[B2GP-PLYP-D3(BJ)//ωB97X-D3(BJ)] gaseous MoCl3(NCMe)⁻, triplet, rearranged, anion of: (acetonitrile)trichloromolybdenum: electronic energy of the quintet relative to the triplet = 0.36 eV
[PBE0-D3(BJ)/SMD//B3LYP-D4] oxalic acid etching of the Zn-O bond of the Zn(OH)(H2O)2-OIn(OH)2(H2O) cluster (model of an In, Ga, Zn or Sn oxide, e.g. IGZO or ITO) in water, extra explicit waters: 3, etchant: 1 M, path: new group binds to the metal first (remark: this method missed its lab check; includes the metal's uptake of water; the metal may hold too few waters; forms with a further bridge, which can be much lower, were left out): ΔG of the reactant complex vs. separated reactants (25 °C) = -73.0 kJ/mol, Gibbs energy of activation Δ‡G for TS1 measured from the isolated reactants (formation of the Zn-O bond, 25 °C) = -64.0 kJ/mol, relative free energy ΔG of IM1 at 25 °C (bond still intact, new ligand other than water at the metal centre, separated reactants taken as zero) = -83.2 kJ/mol, ΔG(separated reactants → Zn-O cleavage TS3) at 25 °C = -67.9 kJ/mol
[optB88-vdW on rev-vdW-DF2 geometries] bare Au(111), ordered monolayer of the phosphonic acid C6H2F5O3P (R-PO(OH)2 → RPO3H* + ½ H2, R = pentafluorophenyl), 3.43 molecules per nm², 2 per cell (remark: not checked against measurements; without the herringbone reconstruction): ΔE_rxn per molecule (vs uncoated surface + gas, negative if favourable) = -1.02 eV
[r2SCAN ΔSCF on r2SCAN+rVV10 geometries] bare (10-10) facet of hexagonal wurtzite ZnO, Al atom (in C2H6Al; bonded to 2 C, and to 2 O of the surface) of the adsorbed product of the step AlMe3 → AlMe2* + Me*, adsorbate coverage of 0.75 per nm² (remark: not checked against measurements; the product may have lower forms): Al 2p3/2 binding energy shift relative to Al bonded to 3 C in gas-phase trimethylaluminum = -0.74 eV, initial-state part of the Al 2p3/2 shift relative to Al bonded to 3 C in gaseous AlMe3 = 0.75 eV, final-state part of the Al 2p3/2 CLS vs. Al bonded to 3 C in gas-phase trimethylaluminum = -1.49 eV
[rev-vdW-DF2] hydroxylated α-cristobalite SiO2(101) (single silanols, 4.9 OH/nm²), band of the O-H stretch of hydrogen-bonded OH bonded to Si (one mode per cell) at the reacting site after the step O-Ru(C5H5)* + H2O → O-Ru(OH)* + CpH (earlier: RuCp2 binds at O-H and loses Cp as CpH), A_cell = 1.6 nm² (remark: not checked against measurements; the product may have lower forms): IR band intensity per simulation cell (electric field along the surface normal) = 53 km/mol
[transition-state theory on HSE06-D3(BJ)//r2SCAN+rVV10] hydroxylated rutile SnO2(110) (4.7 terminal OH nm⁻², 4.7 bridging OH nm⁻²), reaction O-InCl2* + H2O → O-InCl(OH)* + HCl (co-reactant's ligand exchange; following O-H* + InCl3 → O-InCl2* + HCl; the grafted In is bonded to one O and one OH of the surface), lateral cell area of 1.29 nm² (remark: r2SCAN+rVV10 missed its lab check on barriers; sensitive to the slab's thickness; the products lie above the transition state): log10 of the rate coefficient in s⁻¹ for crossing the barrier out of the adsorbed state at 400 °C = 4.9
[ωB97M-V/SMD//B3LYP-D4] F⁻-induced Si-N bond rupture with NH4⁺ present in the Si(CH2SiH3)(OH)2-NHSiH3 cluster model of SiCN in aqueous media, microsolvated by 3 additional H2O, c(preassociated etchant) = 1 mol/L, associative path (remark: this method missed its lab check): ΔG of the reactant complex vs. separated reactants (25 °C) = 21.2 kJ/mol, Gibbs energy of activation Δ‡G for TS1 measured from the isolated reactants (formation of the Si-F bond, 25 °C) = 48.4 kJ/mol, ΔG(INT1, adduct) at 25 °C relative to separated reactants = 37.2 kJ/mol, relative free energy of the second transition structure (H transfer) at 25 °C, with the sum of the isolated reactants set to zero = 51.5 kJ/mol, Gibbs energy ΔG of the 2nd intermediate (addition complex) relative to the infinitely separated reactants at 25 °C = 25.0 kJ/mol, Gibbs free energy of the third intermediate (adduct) relative to the separated reactants at 25 °C = 35.7 kJ/mol
[optB86b-vdW] single PtS2 sheet on a polar monolayer Al2Te3 substrate of the α-In2Se3 structure type, (2×2)/(√3×√3)R30° supercell, polar layer strained to match, polarization pointing toward PtS2 on its tetrahedral side (remark: not checked against measurements; rough, as the gap is nearly or fully closed): ΔV (vacuum above minus vacuum below) = 0.913 V
[PBEsol on rescaled r2SCAN geometries] HfN (Fm-3m), free-standing (110) nanofilm (thickness 1.12 nm), 7-layer slab: largest atomic moment, m_max = 0.23 μ_B, minimum local magnetic moment (negative if antiparallel to the largest) = 0.00 μ_B, signed sum of atomic magnetic moments in the 14-atom cell = 0.51 μ_B
[r2SCAN molecular dynamics] reconstructed amorphous Al2O3 with OH, plus 5.4 HF per nm², recoil ejection of AlF2 from the surface, 10.2 eV kick of the AlF2 group as a whole away from the surface along its normal, attached through 2 Al-O and 1 Al-F bonds, Al 1.29 Å below the topmost atom, 1.11 nm² cell at 0 K, one trajectory (remark: may be off, as the trajectory didn't conserve energy well; a learned potential made the glass): angle of departure from the surface normal as the recoiling AlF3(OH2) comes clear = 44 degrees, in-plane centre-of-mass kinetic energy of the AlF3(OH2) group as it comes free = 0.63 eV, rotation-vibration kinetic energy of the AlF3(OH2) fragment as it breaks free of the surface = 0.96 eV, substrate kinetic energy as AlF3(OH2) escapes from the surface = 2.14 eV, Δr_max of the slab atoms as the ejected AlF3(OH2) comes clear = 2.64 angstrom
[LAK on r2SCAN geometries] amorphous In-Zn oxide (In:Zn = 2:1), O atom (bonded to 2 In and 2 Zn; 3.71 Å from the defect) at interstitial H (charge -1; as a hydroxyl; nearest metals Zn at 2.5 Å, In at 2.5 Å, Zn at 2.5 Å, In at 2.9 Å and Zn at 3.1 Å) (remark: such values missed their lab check; a learned potential made the glass; it may ionize in a larger cell; metals trap two of the electrons, and in HSE06 such forms are almost never as stable as charge +1): C_Q(¹⁷O) = 1.94 MHz
[HSE06 on r2SCAN geometries] amorphous In-Ga-Zn-O (In:Ga:Zn = 1:4:1), Ga atom (bonded to 4 O; to 5 O without the defect; 2.19 Å from the defect) at an O vacancy holding two H (charge +2; as one H on metal and a hydroxyl; the missing O was bonded to 2 Ga and 1 Zn; nearest metals Ga at 1.9 Å, Ga at 2.2 Å, Zn at 2.6 Å, Ga at 3.0 Å and Ga at 3.6 Å) (remark: such values missed their lab check; a learned potential made the glass): quadrupole interaction constant C_Q of the ⁷¹Ga nucleus = -34.1 MHz
[r2SCAN + Landauer transport] Ru substituting for Mo at the (112)[1-10] symmetric tilt grain boundary in C11b MoSi2, 4.89 solute atoms per nm² (remark: this method missed its lab check on pure metals' clean boundaries; the functionals differ widely on the added resistance; may not be converged; sensitive to the cell, as the crystal has few channels): change in specific resistance relative to the clean grain boundary = 15.3 fΩ m², specific resistance (resistance × area) = 30.2 fΩ m², mean electron reflectivity = 79.7 %, area-normalized Landauer conductance = 0.02643 ×10¹⁵ S/m²
[RPBE on r2SCAN geometries] TiSi2 (Cmcm), interstitial Cr (remark: not checked against measurements): solution energy of Cr relative to bulk Cr = 1.71 eV
[optB88-vdW//rev-vdW-DF2] the reaction CH3OH* → CH3* + OH* on Ru(0001) precovered with 2.9 CH2CHCH2 per nm², 1.02 nm² cell (remark: the same calculation in rev-vdW-DF2 missed its lab check on clean surfaces' barriers; the program warned about an electronic state; a lower path, on which other bonds change too, may exist; it binds differently on the clean surface): ΔETS relative to the clean surface (gas-phase reference for both) = 0.06 eV
[r2SCAN on HSE06 geometries] wurtzite GaN (P63mc), Mn on Ga's site next to P on N's site, charge +1, spin 3/2, about Cs symmetry, nucleus: P with 1 Mn at 2.21 Å and 3 Ga at 2.25 to 2.26 Å, part of the defect, 2.21 Å from the atom with the most spin (remark: the isotropic part lacks core polarization): A_iso(³¹P) = -41.7 MHz, anisotropic part of the ³¹P hyperfine tensor, (A∥ − a_iso)/2 = -15.4 MHz